orthorhombic perovskite yttrium indate, under biaxial strain of +3% in the (001) plane, other dimensions fixed by r2SCAN => minimum optical phonon frequency ω_min at the Γ point (imaginary modes negative) 70.32 cm-1
CrS2 in Pa-3 by r2SCAN => minimum optical phonon frequency ω_min at the Γ point (imaginary modes negative) 152.0 cm-1
Li3S3Sc2Te3Y in P31m, trigonal, biaxially strained by -1.6% in the (10-10) plane by r2SCAN => minimum optical phonon frequency ω_min at the Γ point (imaginary modes negative) 66.61 cm-1
As4BeGe2Zn in I-4, tetragonal, under +4.5% shear between [100] and [001] by r2SCAN => minimum optical phonon frequency ω_min at the Γ point (imaginary modes negative) 89.88 cm-1
CoMo2P in Amm2, orthorhombic by SevenNet-0 (machine-learned potential) (remark: doubtful: it relaxed to a cell whose proportions differ from the given one's by over 8%) => minimum optical phonon frequency ω_min at the Γ point (imaginary modes negative) 31.54 cm-1
CaCl2O4Sb2Sr in Amm2, orthorhombic by HISS+SOC => minimum optical phonon frequency ω_min at the Γ point (imaginary modes negative) 94.46 cm-1
Ba2Cl6Sr in P-62m, hexagonal by r2SCAN => minimum optical phonon frequency ω_min at the Γ point (imaginary modes negative) 54.62 cm-1, mean high-frequency relative permittivity 3.099, polarization-averaged long-wavelength refractive index 1.760, birefringence (ne − no) -0.027
CH2ClF (Freon 31) in P2_1, monoclinic, P = 4 GPa by rVV10 => minimum optical phonon frequency ω_min at the Γ point (imaginary modes negative) 96.30 cm-1
LiNi5 in P4/mmm, tetragonal by HSE06 => minimum optical phonon frequency ω_min at the Γ point (imaginary modes negative) 82.03 cm-1
Hf2N2Sc in Immm, orthorhombic by MACE-MPA-0 (machine-learned potential) => minimum optical phonon frequency ω_min at the Γ point (imaginary modes negative) 129.0 cm-1
CaCd2Te4Zn in R3m, rhombohedral by PBEsol => minimum optical phonon frequency ω_min at the Γ point (imaginary modes negative) 11.64 cm-1
FH3K2Mg in Immm, orthorhombic, P = 3 GPa by PBEsol => minimum optical phonon frequency ω_min at the Γ point (imaginary modes negative) 119.9 cm-1, mean high-frequency relative permittivity 2.913, polarization-averaged long-wavelength refractive index 1.707